Calculated properties

HfCuSi2, (100) surface slab, thickness ≈ 7 Å, Au substituted for the outermost Cu / HSE06 / calculated energy gap: 0.0 eV
ordered In0.5Ga0.5Te (I4/mcm, #140), (101) slab, 10.4 Å slab / HISS / calculated energy gap: 0.3 eV
BaPo (Fm-3m, #225) / sX-LDA / calculated energy gap: 1.7 eV
WSnS4 (Cm, #8), freestanding sheet, 3 layers thick / HSE06 / calculated energy gap: 0.0 eV
Pd3AuCu2Sn8 (Pm) / HSE06 / calculated energy gap: 0.0 eV
TaNbW2 (Fm-3m), (110) surface, 6.8 Å film / HSE06 / calculated energy gap: 0.0 eV
Hf3RuZn2 (P4/mmm, #123), (110) slab, 6.9 Å slab / N12 / calculated energy gap: 0.0 eV
Fe2Ir5Ni2 (C2/m, #12), (110) slab, 10.6 Å slab / HSE06 (remark: not the ground state) / calculated energy gap: 0.0 eV
NiAu6Cu5 (Immm, #71) / HSE03 / calculated energy gap: 0.0 eV
Pb3CdSSe3 (Imm2, #44), freestanding sheet, 2 layers thick / optB86b-vdW / calculated energy gap: 0.8 eV
Hf4AuS8 (F-43m) / r2SCAN / calculated energy gap: 0.0 eV
Ge3O4 (Pbam, #55), (010) slab, 12.5 Å slab / HSE06 / calculated energy gap: 2.7 eV